DFT results

Compound	System	Method	Remark	Result
amorphous In-Ga-Zn-O (In:Ga:Zn = 1:2:1)	O atom (bonded to 2 In and 1 Ga; 3.16 Å from the defect) at interstitial H (charge +1; as a hydroxyl; nearest metals Ga at 2.4 Å, Zn at 2.7 Å, In at 2.7 Å, Ga at 2.8 Å and In at 3.0 Å)	r2SCAN meta-GGA	such values missed their lab check; a learned potential made the glass	¹⁷O quadrupole coupling constant (C_Q) 4.58 MHz; EFG asymmetry parameter η 0.39
amorphous In-Zn-O with In:Zn = 1:3	O atom (bonded to 4 Zn; 2.89 Å from the defect) at interstitial H (charge -1; as a hydroxyl; nearest metals Zn at 2.3 Å, Zn at 2.5 Å, Zn at 2.6 Å, In at 2.7 Å and Zn at 3.0 Å)	r2SCAN meta-GGA	such values missed their lab check; a learned potential made the glass; it may ionize in a larger cell; metals trap two of the electrons, and in HSE06 such forms are almost never as stable as charge +1	¹⁷O quadrupole coupling constant (C_Q) 2.53 MHz; EFG asymmetry parameter η 0.53
amorphous In-Ga-Zn-O (In:Ga:Zn = 2:1:1)	O atom (bonded to 2 In and 2 Zn; 3.23 Å from the defect) at an O vacancy holding two H (charge 0; as two H on metals; the missing O was bonded to 2 In and 2 Zn; nearest metals Zn at 2.0 Å, In at 2.1 Å, In at 2.2 Å, Zn at 2.5 Å and Zn at 3.4 Å)	HSE06 on r2SCAN geometries	such values missed their lab check; a learned potential made the glass	¹⁷O quadrupole coupling constant (C_Q) -4.09 MHz
amorphous In-Ga-Zn-O (In:Ga:Zn = 3:1:1)	O atom (bonded to 4 In; 2.78 Å from the defect) at an O vacancy holding two H (charge 0; as two H on metals; the missing O was bonded to 1 In and 3 Zn; nearest metals Zn at 1.9 Å, Zn at 2.1 Å, In at 2.1 Å, Zn at 2.8 Å and Zn at 3.3 Å)	HSE06 on r2SCAN geometries	such values missed their lab check; a learned potential made the glass	¹⁷O quadrupole coupling constant (C_Q) 1.79 MHz
amorphous In-Ga-Zn-O (In:Ga:Zn = 3:1:2)	O atom (bonded to 3 In and 1 Zn at 2.11 to 2.56 Å), defect-free, quenched sample 4	LAK on r2SCAN geometries	such values missed their lab check; a learned potential made the glass	¹⁷O quadrupole coupling constant (C_Q) 3.60 MHz
amorphous Ga-Zn-O with Ga:Zn = 1:2	O atom (bonded to 1 Ga and 2 Zn; to 1 Ga and 3 Zn without the defect; 2.85 Å from the defect) at an O vacancy (charge +2; the missing O was bonded to 1 Ga and 2 Zn; nearest metals Zn at 2.5 Å, Zn at 2.5 Å, Ga at 2.9 Å, Ga at 3.1 Å and Ga at 3.4 Å)	HSE06 on r2SCAN geometries	such values missed their lab check; a learned potential made the glass; includes a lasting rearrangement of the glass	¹⁷O quadrupole coupling constant (C_Q) 6.14 MHz
amorphous In-Ga-Zn-O (In:Ga:Zn = 1:1:2)	O atom (bonded to 2 In and 2 Zn at 1.96 to 2.30 Å), defect-free, quenched sample 1	LAK on r2SCAN geometries	such values missed their lab check; a learned potential made the glass	¹⁷O quadrupole coupling constant (C_Q) -1.86 MHz
amorphous In-Ga-Zn-O (In:Ga:Zn = 5:1:3)	O atom (bonded to 2 In and 1 Zn at 1.91 to 2.09 Å), defect-free, quenched sample 4	HSE06 on r2SCAN geometries	such values missed their lab check; a learned potential made the glass	¹⁷O quadrupole coupling constant (C_Q) 4.39 MHz
amorphous InGaZnO4 cooled from the melt at 270 K/ps	O atom (bonded to 2 In and 2 Ga; 2.66 Å from the defect) at an O vacancy holding one H (charge +1; as H on metal; the missing O was bonded to 1 In and 3 Zn; nearest metals Zn at 1.9 Å, Zn at 2.3 Å, In at 2.6 Å, Zn at 2.9 Å and Ga at 3.2 Å)	LAK on r2SCAN geometries	such values missed their lab check; a learned potential made the glass; includes a lasting rearrangement of the glass	¹⁷O quadrupole coupling constant (C_Q) 3.58 MHz
amorphous In-Zn-O with In:Zn = 1:1	O atom (bonded to 4 In at 2.13 to 2.43 Å), defect-free, quenched sample 4	r2SCAN with semicore states	such values missed their lab check; a learned potential made the glass	¹⁷O quadrupole coupling constant (C_Q) -2.58 MHz
amorphous In-Ga-Zn-O (In:Ga:Zn = 1:3:6)	O atom (bonded to 2 Ga and 1 Zn; 1.76 Å from the defect) at interstitial H (charge -1; as a hydroxyl; nearest metals Zn at 2.5 Å, Zn at 2.5 Å, Zn at 2.6 Å, Zn at 2.8 Å and Zn at 3.0 Å)	r2SCAN meta-GGA	such values missed their lab check; a learned potential made the glass; it may ionize in a larger cell; metals trap two of the electrons, and in HSE06 such forms are almost never as stable as charge +1	¹⁷O quadrupole coupling constant (C_Q) 3.51 MHz; EFG asymmetry parameter η 0.24
amorphous In-Ga-O with In:Ga = 1:1	O atom (bonded to 1 In and 2 Ga; 3.19 Å from the defect) at an O vacancy holding one H (charge +1; as H on metal; the missing O was bonded to 2 In and 1 Ga; nearest metals In at 1.8 Å, In at 2.0 Å, Ga at 2.8 Å, In at 3.6 Å and Ga at 3.7 Å)	r2SCAN meta-GGA	such values missed their lab check; a learned potential made the glass; includes a lasting rearrangement of the glass	¹⁷O quadrupole coupling constant (C_Q) 5.41 MHz; EFG asymmetry parameter η 0.37
amorphous In-Ga oxide (In:Ga = 1:5)	O atom (bonded to 3 Ga; 3.99 Å from the defect) at an O vacancy (charge +2; the missing O was bonded to 3 Ga; nearest metals Ga at 2.1 Å, Ga at 2.6 Å, Ga at 2.7 Å, Ga at 3.1 Å and Ga at 3.4 Å)	r2SCAN meta-GGA	such values missed their lab check; a learned potential made the glass; includes a lasting rearrangement of the glass	¹⁷O quadrupole coupling constant (C_Q) 4.63 MHz; EFG asymmetry parameter η 0.28
amorphous-phase Ga2O3	O atom (bonded to 3 Ga; 3.31 Å from the defect) (the higher in coupling of 2 such) at an O vacancy holding one H (charge -1; as H on metal; the missing O was bonded to 3 Ga; nearest metals Ga at 1.7 Å, Ga at 1.9 Å, Ga at 2.3 Å, Ga at 3.4 Å and Ga at 3.6 Å)	HSE06 on r2SCAN geometries	such values missed their lab check; a learned potential made the glass; metals trap two of the electrons, and in HSE06 such forms are almost never as stable as charge +1	¹⁷O quadrupole coupling constant (C_Q) 6.45 MHz
amorphous In-Ga-Zn-O (In:Ga:Zn = 4:1:1)	O atom (bonded to 4 In; 3.77 Å from the defect) at an O vacancy (charge +2; the missing O was bonded to 4 In; nearest metals In at 2.3 Å, In at 2.3 Å, In at 2.5 Å, In at 2.6 Å and Ga at 3.7 Å)	LAK on r2SCAN geometries	such values missed their lab check; a learned potential made the glass	¹⁷O quadrupole coupling constant (C_Q) -0.71 MHz
amorphous In-Ga-Zn-O (In:Ga:Zn = 3:2:1)	O atom (bonded to 2 In and 1 Ga; 3.47 Å from the defect) at an O vacancy (charge +2; the missing O was bonded to 3 In and 1 Ga; nearest metals Ga at 2.1 Å, In at 2.3 Å, In at 2.4 Å, In at 2.8 Å and Zn at 2.9 Å)	HSE06 on r2SCAN geometries	such values missed their lab check; a learned potential made the glass; includes a lasting rearrangement of the glass	¹⁷O quadrupole coupling constant (C_Q) 5.96 MHz
amorphous In-Ga-O with In:Ga = 3:1	O atom (bonded to 3 In; 3.64 Å from the defect) at an O vacancy (charge +2; the missing O was bonded to 3 In and 1 Ga; nearest metals In at 2.2 Å, Ga at 2.3 Å, In at 2.3 Å, In at 2.8 Å and Ga at 3.1 Å)	LAK on r2SCAN geometries	such values missed their lab check; a learned potential made the glass	¹⁷O quadrupole coupling constant (C_Q) 2.85 MHz
amorphous In-Ga-Zn-O (In:Ga:Zn = 1:1:4)	O atom (bonded to 1 In and 3 Zn; 3.44 Å from the defect) at interstitial H (charge +1; as a hydroxyl; nearest metals Zn at 2.5 Å, Zn at 2.5 Å, Zn at 2.6 Å, Zn at 2.7 Å and Ga at 3.2 Å)	HSE06 on r2SCAN geometries	such values missed their lab check; a learned potential made the glass; the sign means little, as η is near 1	¹⁷O quadrupole coupling constant (C_Q) 2.78 MHz
amorphous In-Ga oxide (In:Ga = 1:2)	O atom (bonded to 2 In and 1 Ga at 1.89 to 2.15 Å), defect-free, quenched sample 1	r2SCAN with semicore states	such values missed their lab check; a learned potential made the glass	¹⁷O quadrupole coupling constant (C_Q) 4.91 MHz
amorphous In-Ga-Zn oxide (In:Ga:Zn = 2:2:1)	O atom (bonded to 1 In, 1 Ga and 2 Zn at 1.89 to 2.39 Å), defect-free, quenched sample 4	r2SCAN with semicore states	such values missed their lab check; a learned potential made the glass	¹⁷O quadrupole coupling constant (C_Q) -2.35 MHz
amorphous In-Ga-Zn-O (In:Ga:Zn = 1:3:2)	O atom (bonded to 2 Ga and 2 Zn; 2.93 Å from the defect) at an O vacancy holding one H (charge +1; as H on metal; the missing O was bonded to 1 In, 1 Ga and 2 Zn; nearest metals Ga at 1.7 Å, Zn at 2.1 Å, Zn at 2.3 Å, In at 2.8 Å and Ga at 3.5 Å)	r2SCAN meta-GGA	such values missed their lab check; a learned potential made the glass	¹⁷O quadrupole coupling constant (C_Q) 2.82 MHz; EFG asymmetry parameter η 0.72
amorphous Ga-Zn-O with Ga:Zn = 5:1	O atom (bonded to 3 Ga; to 2 Ga and 1 Zn without the defect; 2.08 Å from the defect) at an O vacancy (charge +2; the missing O was bonded to 2 Ga and 1 Zn; nearest metals Ga at 2.0 Å, Zn at 2.4 Å, Ga at 2.9 Å, Ga at 3.0 Å and Ga at 3.1 Å)	HSE06 on r2SCAN geometries	such values missed their lab check; a learned potential made the glass; includes a lasting rearrangement of the glass	¹⁷O quadrupole coupling constant (C_Q) 7.05 MHz
amorphous In-Ga-O with In:Ga = 2:1	O atom (bonded to 2 In and 1 Ga; 3.49 Å from the defect) at interstitial H (charge -1; as H on metal; nearest metals In at 1.9 Å, In at 2.0 Å, In at 2.4 Å, Ga at 2.7 Å and Ga at 3.2 Å)	LAK on r2SCAN geometries	such values missed their lab check; a learned potential made the glass; usually not the lowest form at this charge	¹⁷O quadrupole coupling constant (C_Q) 5.76 MHz
amorphous In-Ga-Zn oxide (In:Ga:Zn = 5:1:6)	O atom (bonded to 2 In and 1 Zn; to 2 In and 2 Zn without the defect; 2.22 Å from the defect) at an O vacancy (charge +2; the missing O was bonded to 4 In; nearest metals In at 1.8 Å, In at 2.2 Å, In at 2.2 Å, In at 2.8 Å and In at 3.6 Å)	LAK on r2SCAN geometries	such values missed their lab check; a learned potential made the glass; includes a lasting rearrangement of the glass	¹⁷O quadrupole coupling constant (C_Q) 4.47 MHz